Calculated properties

tetragonal CrPt6In (P4/mmm, no. 123), manganese-for-chromium substitution (Mn_Cr), 1-in-4 replacement | r2SCAN+rVV10 | mean density of states in a window of roughly ±0.4 eV centred on E_F 0.825 states/eV per atom | spin polarization near E_F 32.18 % | total spin magnetic moment of the cell 13.39 μB | largest local spin magnetic moment μ_spin 4.176 μB
triclinic Cd5Hg3Se6Te2 (P1, no. 1), neutral selenium vacancy (V_Se) (site 3 of 6), 32-atom supercell, referenced to the pure elements | r2SCAN+SOC (remark: doubtful: it includes the strain energy of another functional's geometry) | ΔE_f 2.99 eV
Ca2MgCu4 (I4/mcm), (101) surface, 6.0 Å film | GGA-PBEsol | work function Φ 3.50 eV
Be12Pd (I4/mmm), Ni substituting for Pd, 1 in 4 | GGA-PBEsol | substitution energy 0.87 eV
cubic CrNi3S4 (P-43m, no. 215) | r²SCAN | net magnetization 0.22 Bohr magnetons per atom
tetragonal LiLuS2(101) surface (I41/amd, no. 141), slab thickness = 9.5 Å | N12 | VBM depth below vacuum 5.67 eV
cubic CuSn2 (Fm-3m, no. 225) | r²SCAN | cell length a 6.421 Å | mass per unit volume 7.552 g cm⁻³ | average nearest-neighbor distance 2.780 Å | avg. distance from Sn to its 4 NNs 2.780 Å
Pt5SbSi (P4/mmm) | rev-vdW-DF2 | mean density of states in a window of roughly ±0.4 eV centred on E_F 0.458 states/eV per atom